{"compound": "CsIF2", "space_group": "R-3m", "method": "HSE06 hybrid DFT", "electron effective mass [mₑ]": 0.80}
{"compound": "SrCuH4", "space_group": "I4/mcm", "method": "r2SCAN meta-GGA", "ρ [g/cm3]": 3.556, "avg. NN distance rNN [angstrom]": 1.749, "a-axis length [angstrom]": 5.539, "c [angstrom]": 9.448, "average distance from the H site to the atoms in its nearest-neighbour shell [angstrom]": 1.608}